Computed values

crystal & system & functional & remark & result \\
\hline
zinc-blende gallium(III) arsenide & (B$_{Ga}$–As$_{Ga}$) defect complex, charge +2, atom: Ga with 4 As at 2.43 to 2.50 Å, 3.9 Å from the defect & r2SCAN & - & ground-state partial charge on gallium from Bader analysis 0.66 e; Bader charge difference Δq of Ga (defective minus pristine crystal) -0.01 e \\
pristine GaN (10$\bar{1}$0) facet & surface Ga atom (bonded to 3 N, and to O of the adsorbate; 0.1 Å above the adsorbate-free surface's top heavy atom) beside reacted RuO4 (split into O3Ru (on Ga and N) and O (on Ga)), areal coverage of 1.01 per square nanometer & r²SCAN on r²SCAN+rVV10 geometries & other products may be lower; less sure, as electrons probably drifted into a level that the hole pulls down & final-state partial charge on Ga from Bader analysis, including the charge of the core hole 1.91 e \\